Relaxed structures from a DFT study of N on O's site near the interface of amorphous HfO2 on amorphous InGa3Zn2O8

They can include metastable forms and reference structures, such as a clean host or a free molecule. Learned potentials proposed many of the starting structures, and made any amorphous part.

A periodic cell (Ga60Hf80In20NO319Zn40, charge +2, net moment 1 μB), relaxed in HSE06:
520
Lattice="11 11 0 -11 11 0 0 0 25.96" pbc="T T T"
O 6.255 8.378 0.087
Ga 0.83 4.806 0.209
Ga 0.835 15.912 0.215
O 0.614 1.304 0.291
O 0.569 12.419 0.502
Ga -9.173 9.338 0.56
Ga 1.791 9.324 0.569
O -6.67 10.993 0.641
O 4.493 5.732 0.734
O 4.297 10.928 0.652
O 4.501 16.759 0.734
O 0.578 7.964 0.762
O 0.58 19.016 0.819
O -0.744 5.796 0.913
O 3.426 8.437 0.921
O -7.524 8.473 0.895
In -1.302 2.414 1.033
Zn 4.783 12.828 0.974
Zn -6.218 12.901 0.998
O -0.733 16.853 0.997
In -1.361 13.446 1.077
O -3.282 9.951 1.313
O 7.665 9.944 1.407
O 1.821 5.484 1.671
O -3.82 5.843 1.681
O 1.844 16.581 1.67
Zn -3.886 7.965 1.758
In -1.226 9.825 1.849
Zn -3.721 11.84 1.75
Zn 7.271 11.835 1.78
O -3.81 16.849 1.763
Zn 7.062 7.931 1.855
In 9.766 9.794 1.859
O 0.981 10.328 1.917
O -9.957 10.378 1.905
Zn 5.727 15.54 2.035
Ga 4.477 9.747 2.111
Ga -6.431 9.792 2.076
Ga -9.604 12.307 2.055
O 3.165 12.948 2.112
O -7.849 13.031 2.138
O 6.208 13.592 2.143
Ga 0.494 6.753 2.241
Ga 1.385 12.298 2.201
O -4.787 13.628 2.179
Zn -5.274 15.58 2.165
O 0.584 3.04 2.276
O -1.934 7.757 2.308
Ga 0.514 17.804 2.321
O 9.382 11.85 2.409
Zn 2.678 14.83 2.351
In 3.491 17.812 2.41
O -1.959 18.765 2.36
O -2.131 3.691 2.484
Ga -2.116 5.566 2.513
In 3.438 6.76 2.462
O -1.672 11.875 2.48
O -2.116 14.703 2.545
O 0.822 14.141 2.602
Ga -2.072 16.579 2.59
Zn 2.659 3.836 2.685
O -5.682 8.112 2.778
O 5.185 8.056 2.892
O 5.715 11.03 2.996
O -5.189 11.063 2.998
O 1.684 7.822 3.155
O 1.732 18.894 3.165
O 4.157 15.757 3.278
O 4.219 4.938 3.386
O -7.617 10.186 3.424
O 3.279 10.158 3.446
O -0.419 5.765 3.513
Zn 7.575 13.832 3.609
O -0.365 16.784 3.591
Ga 1.456 9.627 3.721
Ga -9.458 9.731 3.676
Zn -6.939 12.026 3.687
Zn 4.013 11.995 3.697
Zn -3.44 13.884 3.68
Ga 0.186 4.049 3.798
O -0.705 9.625 3.966
O 1.131 11.711 4.047
O -9.795 11.798 4.013
O -0.718 20.638 3.956
Ga 0.365 15.159 4.087
O -2.815 5.984 4.279
O -2.792 17.059 4.325
In 10.102 11.787 4.417
O 1.892 4.241 4.532
In -1.911 7.895 4.458
Ga 6.69 10.632 4.483
Ga -4.226 10.656 4.494
In -0.937 11.802 4.506
In -1.98 18.977 4.516
Ga -5.424 7.85 4.633
O -3.827 8.89 4.64
O 3.708 17.933 4.613
Ga 5.402 7.855 4.741
O 7.057 8.88 4.701
O 7.983 11.971 4.78
O -0.758 2.958 4.921
O 3.459 6.908 4.936
O -2.975 12.001 4.96
O -0.681 13.967 5.044
O -4.352 14.631 5.148
O 1.84 15.701 5.148
Ga 3.663 16.076 5.06
Ga 3.435 5.05 5.167
O -7.276 13.033 5.228
O 3.565 12.998 5.217
O 6.686 14.436 5.17
O -9.29 9.355 5.501
Ga -3.727 5.105 5.592
O -5.049 6.373 5.641
O 1.607 9.336 5.592
Ga -3.728 16.249 5.644
O 5.913 6.456 5.773
Ga 2.904 19.067 5.813
O 5.765 11.352 5.921
O -5.106 11.249 5.982
In 1.862 12.128 6.002
In -9.057 12.347 5.981
Ga 2.733 8.048 6.169
O -6.327 8.691 6.247
Zn 5.02 13.788 6.155
Zn -5.891 13.92 6.199
O 4.541 8.766 6.329
O -0.153 0.195 6.37
O -1.261 7.886 6.406
O -1.192 18.815 6.423
O -0.243 11.294 6.526
Ga 7.372 12.36 6.557
Zn 0.138 20.189 6.612
Ga -0.605 3.489 6.672
Zn -0.015 9.307 6.667
O 4.241 15.5 6.721
O 4.053 4.524 6.819
Ga -3.535 12.1 6.811
Ga -0.572 14.282 6.843
Ga -6.236 10.362 7.097
Ga 4.715 10.448 7.117
Zn 1.65 16.258 7.079
O -0.413 5.204 7.205
O 2.297 18.143 7.248
O -2.049 2.393 7.263
O 0.924 2.621 7.271
O -3.025 5.162 7.304
O -7.932 11.063 7.316
O 1.043 13.511 7.3
O -0.254 16.019 7.291
O -2.887 16.228 7.318
Zn -5.234 7.168 7.351
Zn 5.574 7.327 7.421
O 2.993 11.022 7.41
O 8.115 10.817 7.471
Ga -1.864 6.614 7.592
O -4.647 13.329 7.606
O -1.918 13.287 7.642
O 6.292 13.363 7.65
Ga -1.455 17.409 7.556
O 1.99 7.467 7.741
Ga 9.732 11.665 7.708
O -2.686 10.739 7.8
O -3.556 7.652 8.188
Ga -1.059 11.567 8.238
Zn 0.94 5.86 8.317
O 7.182 7.826 8.327
O 0.709 20.318 8.502
O -5.213 10.39 8.604
Ga 4.245 4.719 8.727
O 0.343 9.911 8.688
O 5.678 10.499 8.687
In -3.311 14.636 8.73
Ga 4.32 15.489 8.662
In -3.276 3.547 8.827
O -6.348 6.56 8.81
Ga -3.593 9.393 8.842
Ga 7.376 9.589 8.758
Ga -8.786 10.344 8.784
O 4.455 6.687 8.863
Ga 2.158 10.418 8.942
Zn 1.87 13.768 8.946
O 2.44 15.842 8.854
Ga 3.01 18.339 8.949
Zn 0.748 2.248 9.117
O 3.92 13.673 9.141
O -0.782 6.966 9.161
O -7.039 13.972 9.226
Zn 5.612 12.495 9.269
Zn -5.525 12.581 9.26
O -0.953 17.954 9.296
O -0.856 1.112 9.36
O -7.552 9.116 9.397
Ga 2.803 7.438 9.483
O 6.018 15.554 9.536
O -4.93 15.772 9.454
O 3.419 9.242 9.568
O 2.355 5.527 9.71
O -9.248 11.676 9.884
Ga 0.333 19.187 9.888
Ga -0.331 8.727 10.017
O -1.775 4.145 10.128
In 6.333 6.753 10.082
O -2.124 9.345 10.139
O 8.722 9.806 10.062
O 1.992 11.823 10.079
O -1.09 11.98 10.068
In -4.696 6.522 10.238
O -3.842 13.103 10.174
O 1.731 17.97 10.191
O 7.421 12.928 10.29
O -4.686 8.76 10.48
O -2.209 15.246 10.547
Ga -1.447 5.887 10.574
O 1.292 7.912 10.631
Ga -6.252 9.827 10.637
Ga 8.818 11.697 10.618
O 0.927 14.295 10.587
O 1.135 3.202 10.695
O 6.282 8.862 10.662
Ga 4.793 9.986 10.677
O -6.382 11.646 10.717
Ga 1.664 16.071 10.666
Ga -1.529 16.941 10.77
In -7.918 13.041 10.863
O 4.949 11.835 11.001
Ga -2.696 11.931 10.996
O -2.852 6.848 11.125
Zn 0.486 11.466 11.179
In 3.316 13.199 11.168
O -2.882 18.024 11.277
Ga 1.791 4.852 11.434
O 3.244 15.329 11.427
O 0.507 20.225 11.449
Zn -10.341 11.229 11.523
Ga -3.162 8.814 11.647
Ga 7.929 8.886 11.585
O -0.064 5.423 11.676
Zn -3.685 14.487 11.71
O 0.019 16.516 11.652
O 5.105 6.53 11.767
In -0.747 3.22 11.861
O 0.014 9.612 11.884
O -0.961 1.195 11.954
O -5.755 6.465 11.987
O 7.729 10.826 11.979
In -0.623 14.159 12.042
Zn 6.343 13.024 12.111
O 3.322 3.806 12.151
O -3.393 10.715 12.182
O -6.743 9.321 12.341
O 4.237 9.331 12.299
Ga 4.714 4.961 12.515
Ga 1.032 8.028 12.528
O -2.51 13.059 12.51
O -8.791 11.964 12.57
Ga 4.526 15.936 12.559
O 2.023 6.328 12.83
Zn 5.54 8.036 12.939
O 2.985 12.213 12.945
O 0.154 12.309 12.919
N 7.229 11.529 13.002
Ga 0.985 19.307 12.956
Zn -5.491 8.034 13.134
O 5.403 14.384 13.087
O -4.909 14.9 13.053
O 1.973 17.721 13.061
O 0.951 3.684 13.277
O -3.571 8.277 13.322
O 7.502 8.556 13.425
O 1.194 14.756 13.419
O -1.72 4.221 13.519
O -0.51 7.382 13.472
Zn -7.755 10.393 13.499
Zn 3.45 10.396 13.534
Zn -0.617 10.477 13.473
O -0.571 18.521 13.544
O -1.4 15.324 13.658
Hf -0.021 5.423 13.833
Hf 0.245 16.575 13.791
Hf 2.34 2.387 14.027
Hf -3.505 11.853 14.045
O 1.952 8.579 14.15
Hf 1.721 13.08 14.167
O 4.359 5.434 14.305
Zn -2.154 7.675 14.424
Zn 7.601 10.266 14.394
O 4.138 16.319 14.354
O 2.042 19.886 14.407
Zn -2.155 18.523 14.596
Hf 3.005 6.866 14.679
O -2.093 10.681 14.74
O 4.805 7.991 14.763
Hf 3.063 17.981 14.795
O -7.616 11.666 14.916
O -5.055 12.974 14.93
O -6.175 7.986 14.968
O 0.363 10.563 15.149
O -4.758 10.488 15.194
O -10.557 10.729 15.188
Hf -5.531 14.931 15.161
O 1.469 5.665 15.309
O -2.325 13.144 15.278
Hf 5.13 14.763 15.266
Hf -2.567 4.012 15.424
O 3.122 10.692 15.352
O 1.577 16.629 15.356
O -1.872 2.126 15.547
O 1.1 2.239 15.507
O 6.668 13.466 15.453
O -7.54 14.286 15.471
O -4.284 5.123 15.62
O -1.16 5.603 15.59
O 3.178 13.804 15.572
O -3.839 16.05 15.581
O -1 16.9 15.559
Hf -2.052 15.153 15.658
O 6.02 10.582 15.794
O 8.76 10.576 15.886
O 0.694 12.918 15.915
O -2.97 7.892 16.128
Hf -1.011 11.81 16.132
O 7.789 7.991 16.177
Hf 1.485 9.34 16.162
Hf -6.091 11.618 16.206
Hf 5.882 8.524 16.286
Hf -4.825 8.719 16.328
Hf -0.361 1.064 16.356
Hf 1.138 20.358 16.37
O 2.792 7.732 16.595
Hf 7.588 12.028 16.595
O 2.461 18.591 16.701
O -0.06 7.963 16.764
O -0.282 18.959 16.758
Hf 4.247 11.191 16.87
Hf 0.355 5.933 16.985
O -0.075 15.015 16.999
Hf 0.536 17.076 17.011
Hf 2.043 3.12 17.095
O 0.012 3.81 17.112
O -5.52 15.007 17.191
Hf 1.841 13.987 17.256
O 5.104 15.011 17.283
O -6.207 9.838 17.386
O -2.716 4.137 17.497
O 5.401 7.041 17.562
O -5.588 7.237 17.595
O -0.936 10.348 17.59
O -0.42 21.318 17.633
O 2.413 10.329 17.744
O -4.871 12.236 17.704
O -2.546 15.306 17.653
Hf -1.965 19.707 17.701
Hf -4.325 5.545 17.774
Hf -1.941 8.47 17.808
O 4.874 9.521 17.82
O -8.667 10.049 17.782
O 2.102 4.997 17.921
O 5.913 12.165 17.865
O -1.471 12.826 17.9
O -7.435 12.911 17.863
Hf -4.159 16.557 17.881
O -3.637 9.594 18.005
O 9.175 12.529 17.994
O 3.427 12.788 18.035
O 1.028 1.589 18.08
O 2.053 15.85 18.061
O 7.797 10.255 18.337
Hf -7.428 8.184 18.368
Hf 3.579 7.949 18.53
O -2.851 6.748 18.633
O -2.784 17.996 18.642
O 0.994 12.807 18.747
Hf -1.062 3.459 18.778
O -0.339 5.669 18.888
Hf -5.673 13.815 18.852
Hf -0.981 14.666 18.872
O -0.313 16.817 18.895
Hf 5.144 13.893 18.968
O 1.621 7.573 19.108
O 1.564 18.702 19.11
Hf -8.31 11.488 19.212
Hf -4.451 11.025 19.332
Hf -0.878 11.496 19.28
Hf 9.864 11.121 19.397
Hf 2.571 11.502 19.549
O -4.883 15.753 19.535
O 5.979 15.784 19.521
O -0.979 8.297 19.607
O 3.708 17.507 19.647
O -1.063 19.783 19.615
O 3.768 6.332 19.68
Hf 6.491 11.153 19.727
Hf 1.67 5.58 19.892
O -6.318 11.917 19.937
O -4.02 13.098 19.892
O 6.849 13.212 19.942
Hf 1.677 16.759 19.916
O -7.578 9.504 20.012
O 0.746 3.762 20.126
O -2.241 4.388 20.107
O 3.367 9.432 20.077
O 0.776 10.617 20.1
O -10.211 10.835 20.145
O -2.553 10.808 20.172
O 4.565 11.99 20.162
O -2.221 15.578 20.186
O -1.011 1.947 20.323
Hf -1.663 6.372 20.373
O 0.635 15.011 20.375
Hf -1.632 17.522 20.423
O -1.186 13.144 20.513
O -6.795 14.417 20.451
O 4.015 14.481 20.515
Hf 0.782 8.657 20.63
Hf 0.848 19.857 20.626
O 8.272 11.083 20.7
O -4.795 9.785 20.989
O -8.602 12.605 21.017
Hf 4.681 5.286 21.232
O 6.137 9.759 21.156
Hf 4.595 16.396 21.181
O 0.284 6.655 21.299
O 2.221 12.63 21.267
Hf -3.372 14.317 21.344
O 0.276 17.883 21.285
O -2.931 7.643 21.359
Hf 7.532 14.426 21.412
O -2.978 18.682 21.39
Hf 0.58 2.227 21.454
Hf 0.462 13.468 21.624
O 2.569 5.512 21.721
O 2.545 16.663 21.749
Hf -6.619 9.095 21.827
Hf 4.307 9.027 21.918
Hf -2.86 9.595 21.854
O -5.753 7.223 22.002
O 5.246 7.17 22.035
O -0.716 9.467 21.982
Hf 8.131 9.587 22.038
Hf -6.797 13.009 22.004
O -0.719 20.533 22.043
O -4.565 4.939 22.054
O 2.243 8.349 22.115
Hf 4.098 13.065 22.133
O -4.424 15.893 22.06
O 2.26 19.493 22.121
O -2.091 5.455 22.332
O -1.937 16.638 22.427
O -6.777 10.984 22.514
O -4.786 13.169 22.518
O 4.083 10.966 22.558
O 6.106 13.196 22.562
Hf -3.822 6.669 22.937
O -6.805 14.968 22.92
O -2.394 2.766 22.975
O 0.39 3.444 23.045
O -2.314 13.858 23.005
O 4.088 15.023 22.956
Hf -3.793 17.633 22.98
Hf 1.609 6.676 23.085
Hf 1.598 17.824 23.113
O 0.471 0.91 23.192
O 0.451 14.564 23.247
O 0.354 11.999 23.322
O -3.766 8.686 23.512
O -2.304 10.739 23.52
O 7.249 8.639 23.653
O 8.706 10.726 23.675
Hf -0.308 10.155 23.805
Hf -1.401 4.358 23.877
Hf -0.291 21.188 23.876
O 0.325 8.17 23.955
O -6.718 8.946 23.995
O 4.227 8.914 24.049
O -7.856 12.71 23.99
Hf -1.415 15.457 23.973
O 0.283 19.224 24.017
O 3.114 12.732 24.113
O 3.105 6.343 24.39
Hf -3.925 13.194 24.417
Hf 7.042 13.173 24.432
O 3.077 17.403 24.416
O 0.275 5.743 24.478
O -5.224 5.975 24.486
O 5.797 5.958 24.507
O 0.294 16.833 24.548
Hf 1.242 2.212 24.605
O -2.467 6.455 24.618
Hf 3.867 10.847 24.586
Hf -7.079 10.873 24.552
O -4.929 11.302 24.652
O 6.03 11.282 24.669
Hf 1.213 13.215 24.75
O -2.468 17.416 24.726
Hf 4.122 4.481 24.813
Hf 4.101 15.516 24.838
O -9.079 10.257 24.95
O 1.84 10.304 24.982
O -2.983 3.869 25.109
Hf -3.492 9.975 25.159
O -2.99 14.873 25.172
Hf -6.357 7.497 25.339
Hf 7.466 9.976 25.271
O 2.298 3.827 25.448
Hf -0.808 7.331 25.38
Hf 4.626 7.447 25.39
O -5.604 13.99 25.399
O 5.381 14.018 25.418
O -0.35 3.465 25.488
O -1.377 9.383 25.521
Hf -0.838 18.37 25.468
O -0.354 14.54 25.6
O 2.31 14.846 25.587
O -1.4 20.394 25.634
Zn -3.781 5.474 25.781
O -4.685 8.387 25.938
O -2.826 12.24 25.894
O 8.127 12.228 25.92
Zn -3.821 16.455 25.869
